First-principles data

Crystal & Functional & Length of the breaking C-Si bond in the transition state [Å] & ν‡ (magnitude of the imaginary frequency, fixed slab) [cm-1] & net Bader charge of the adsorbate at the transition state [e] & ZPE correction to the forward barrier [eV] \\
\hline
the reaction SiBr3CH3* → SiBr3* + CH3* on Si-terminated hexagonal MoSi2(10-11) & rev-vdW-DF2 & 2.65 & 112 & -0.43 & -0.05 \\